First-principles data

Boltzmann equation in r²SCAN+rVV10 run on NdRbTe2 (space group R-3m, #166), temperature: 300 finished: orientation-averaged phonon thermal conductivity at 300 K from r²SCAN Boltzmann transport calculations = 2.58 W/(m·K), r2SCAN BTE phonon thermal conductivity κ_ph in the direction of poorest heat conduction at 300 K = 1.95 W/(m·K), ratio of κ_L in the most conductive direction to that in the least conductive at 300 K (Boltzmann transport, r²SCAN) = 1.48, mean phonon Γ/ω (r2SCAN+vdW, 300 K) = 1.5 %, Wigner coherence term as a fraction of the total lattice thermal conductivity at 300 K (r2SCAN, Boltzmann transport) = 2.95 %
Boltzmann equation in r²SCAN+rVV10 run on CsInSe2 (space group C2/c, #15), temperature: 300 finished: orientation-averaged phonon thermal conductivity at 300 K from r²SCAN Boltzmann transport calculations = 0.41 W/(m·K), r2SCAN BTE phonon thermal conductivity κ_ph in the direction of poorest heat conduction at 300 K = 0.28 W/(m·K), ratio of κ_L in the most conductive direction to that in the least conductive at 300 K (Boltzmann transport, r²SCAN) = 1.76, mean phonon Γ/ω (r2SCAN+vdW, 300 K) = 6.6 %, relative coherence contribution to the lattice thermal conductivity at 300 K (dispersion-corrected r2SCAN) = 35 %